Q: What does r2SCAN+U give for monoclinic Bi<sub>2</sub>CoGaO<sub>6</sub> (space group Cm)?
A: The separation of the two highest valence bands in the VBM spin channel is 0.09 eV.

Q: What does r2SCAN+rVV10 give for monoclinic KS<sub>2</sub>V (space group C2/c)?
A: The separation of the two highest valence bands in the VBM spin channel is 0.01 eV.

Task: estimate the r2SCAN+U result for K2Mn(SeO4)2·2H2O (space group P-1).
Answer: separation of the two highest valence bands in the VBM spin channel 0.02 eV

Q: What does r2SCAN+U give for Ba2GaMoO6 (space group I4/mmm)?
A: The separation of the two highest valence bands in the VBM spin channel is 1.23 eV.

Task: estimate the r2SCAN+U result for PbNi2F6 (space group P-31m).
Answer: separation of the two highest valence bands in the VBM spin channel 0.32 eV

Q: What does r2SCAN+U+rVV10 give for orthorhombic Cs<sub>2</sub>I<sub>5</sub>V (space group Fmm2)?
A: The separation of the two highest valence bands in the VBM spin channel is 0.08 eV.

Q: What does r²SCAN give for tetragonal F<sub>5</sub>ORuTl<sub>2</sub> (space group I4mm)?
A: The separation of the two highest valence bands in the VBM spin channel is 0.04 eV.

Task: estimate the r2SCAN+U result for cubic Cu<sub>6</sub>MoO<sub>8</sub> (space group Pm-3).
Answer: separation of the two highest valence bands in the VBM spin channel 0.10 eV

Task: estimate the r²SCAN result for CmTiO3Cl (space group C2/m).
Answer: separation of the two highest valence bands in the VBM spin channel 0.04 eV

Q: What does r2SCAN+rVV10 give for monoclinic Br<sub>2</sub>CuFK (space group P2<sub>1</sub>/m)?
A: The separation of the two highest valence bands in the VBM spin channel is 0.18 eV.

Q: What does r²SCAN give for RuU3Rb2O12 (space group R-3m, No. 166)?
A: The separation of the two highest valence bands in the VBM spin channel is 0.52 eV.

Q: What does r²SCAN give for BaCm2F8 (space group C2/m)?
A: The separation of the two highest valence bands in the VBM spin channel is 0.00 eV.

Task: estimate the r2SCAN+rVV10 result for rhombohedral Ce<sub>3</sub>S<sub>8</sub>ScTl<sub>4</sub> (space group R-3m).
Answer: separation of the two highest valence bands in the VBM spin channel 0.00 eV and energy separation between the spin-up and spin-down valence-band maxima 1.01 eV

Q: What does r2SCAN+U+rVV10 give for KZnVCl6 (space group C2/c)?
A: The separation of the two highest valence bands in the VBM spin channel is 0.00 eV.

Q: What does r²SCAN give for orthorhombic AgCrSe<sub>3</sub>Sn (space group Cmcm)?
A: The separation of the two highest valence bands in the VBM spin channel is 0.12 eV.

Q: What does r2SCAN+rVV10 give for monoclinic As<sub>4</sub>Ca<sub>2</sub>NpTh (space group P2/m)?
A: The separation of the two highest valence bands in the VBM spin channel is 0.02 eV.

Q: What does r2SCAN+U give for tetragonal LaNiO<sub>6</sub>RaRu (space group I-4)?
A: The separation of the two highest valence bands in the VBM spin channel is 0.02 eV.

Q: What does r2SCAN+U give for monoclinic Fe<sub>2</sub>Na<sub>3</sub>O<sub>12</sub>P<sub>3</sub> (space group C2/c)?
A: The separation of the two highest valence bands in the VBM spin channel is 0.03 eV.

Q: What does r2SCAN+rVV10 give for rhombohedral Be<sub>2</sub>Br<sub>8</sub>KNp (space group R-3)?
A: The separation of the two highest valence bands in the VBM spin channel is 0.07 eV and the energy separation between the spin-up and spin-down valence-band maxima is 0.78 eV.

Task: estimate the r²SCAN result for triclinic LaNaO<sub>8</sub>Ru<sub>2</sub> (space group P1).
Answer: separation of the two highest valence bands in the VBM spin channel 0.01 eV

Q: What does r2SCAN+U give for tetragonal Ca<sub>2</sub>O<sub>4</sub>V (space group I-42d)?
A: The separation of the two highest valence bands in the VBM spin channel is 2.71 eV.

Q: What does r2SCAN+U give for orthorhombic NiO<sub>4</sub>Te (space group Imma)?
A: The separation of the two highest valence bands in the VBM spin channel is 0.08 eV.

Q: What does r2SCAN+U+rVV10 give for Tl4CrI6 (space group Cccm)?
A: The separation of the two highest valence bands in the VBM spin channel is 0.00 eV.

Task: estimate the r2SCAN+rVV10 result for monoclinic K<sub>3</sub>NpSc<sub>2</sub>Te<sub>6</sub> (space group C2/m).
Answer: separation of the two highest valence bands in the VBM spin channel 0.18 eV